Simulation summary

Ga4AlP3As2 [R3m]; AM05 (remark: doubtful: it includes the strain energy of another functional's geometry); E_form -0.39 eV per atom
NaZnSb [F-43m]; BEEF-vdW; polycrystalline longitudinal elastic wave velocity vl 3.213 km s⁻¹; polycrystalline shear wave velocity 1.567 km s⁻¹; ΘD (elastic) 175.8 K
HgZn2S2Te [P3m1]; HSE06; computed band gap 0.79 eV
Sr2Ir3Au [R-3m]; GGA-PBEsol; average DOS within approximately ±0.2 eV of the Fermi level 0.925 states/eV per atom; Hill shear modulus 55.19 GPa; E_Hill 147.0 GPa; elastic stiffness constant C11 226.9 GPa; elastic stiffness constant C12 138.3 GPa; elastic stiffness constant C13 91.72 GPa
Li2ZnSiSe2S2 [C2]; MACE-MPA-0 (machine-learned potential); Hill shear modulus 18.01 GPa; E_Hill 46.56 GPa; polycrystalline Poisson's ratio ν (Hill average) 0.293; polycrystalline longitudinal elastic wave velocity vl 4.390 km s⁻¹; polycrystalline shear wave velocity 2.377 km s⁻¹; ΘD (elastic) 284.2 K
AlGeS [R-3m]; rev-vdW-DF2; E_form -0.65 eV per atom
YPt [Pm-3m]; GGA-PBEsol (remark: doubtful: two programs disagree under PBEsol); electron-phonon interaction constant lambda 0.410
CeZrPd2Sb2 [P-3m1]; GGA-PBEsol (remark: not the ground state); E_form -0.87 eV per atom